DFT results

At the r2SCAN level, an O vacancy with added H near the interface of monoclinic HfO2(001) on amorphous SiO2 (0.6 Å into the amorphous SiO2 from interface 1) (remark: one site in one model; its rebonding leaves an atom further out short of a bond; the same calculation in HSE06 missed its lab check) shows a thermodynamic transition level ε(+1/-1) referenced to the valence band maximum of monoclinic HfO<sub>2</sub> of 4.02 eV.

According to LAK on r²SCAN geometries, an O atom (bonded to 1 Ga and 3 Zn; 3.21 Å from the defect) at interstitial H (charge -1; as a hydroxyl; nearest metals Zn at 2.5 Å, Zn at 2.6 Å, Zn at 2.7 Å, Zn at 2.8 Å and Zn at 2.9 Å) in amorphous Ga-Zn oxide (Ga:Zn = 1:5) (remark: such values missed their lab check; a learned potential made the glass; metals trap two of the electrons, and in HSE06 such forms are almost never as stable as charge +1; includes a lasting rearrangement of the glass) has a ¹⁷O quadrupole coupling constant (C_Q) of -1.96 MHz.

At the r2SCAN level, a C adatom dangling bond above a second-layer C, backed by three Si, near the SiO<sub>2</sub>/4H-SiC interface on the polar faces (0.5 Å into the amorphous SiO2 from interface 1, the Si face, (0001), of 4H-SiC against SiO2, total charge 0, reaction: C• + HF → C-F + H) (remark: one path at one site in one model; the released atom ends up bonded, not free; an end point may not be fully relaxed; not checked against measurements) shows a final-state energy relative to the isolated neutral dangling bond and gas-phase HF of -0.71 eV.

At the BEEF-vdW on rescaled rev-vdW-DF2 geometries level, Pd in place of one Co atom 0.7 Å below the Si-terminated CoSi2(111) surface (remark: the same calculation in rev-vdW-DF2 missed its lab check on pure metals; the thin clean slab is slightly more stable with its upper planes slid) shows a substitution energy ΔE<sub>sub</sub> (Pd source: solid Pd, Co sink: bulk ferromagnetic Co) of 0.20 eV and an impurity segregation energy, E(this site) − E(same site type 3.8 Å deep) of -0.62 eV.